Calculated properties

a single N-for-O substitution in a low-density model of amorphous InGaZnO<sub>4</sub> at 5.53 g/cm³ (O site with Zn–O = 1.98 Å and In–O = 2.15, 2.40, 2.40 Å before defect formation, E<sub>F</sub> = E<sub>CBM</sub>, chemical potentials from ½N<sub>2</sub> and ½O<sub>2</sub>) was studied in HISS (remark: a learned potential made the glass; not checked against measurements, and a related check on crystals missed; one site in one model), where its formation energy in charge state +1 equals 4.94 eV and its formation energy in charge state -1 equals 3.91 eV.
Within RPBE//rev-vdW-DF2, CH<sub>2</sub>CCC on Ru(0001) (remark: the same calculation in rev-vdW-DF2 missed its lab check) is found to have an energy of formation from CH<sub>4</sub>(g) and H<sub>2</sub>(g) of 5.89 eV.
Within RPBE//rev-vdW-DF2, CH3CH2C adsorbed on Mo(110) (remark: the same calculation in rev-vdW-DF2 missed its lab check) is found to have an energy of formation from CH<sub>4</sub>(g) and H<sub>2</sub>(g) of 2.16 eV.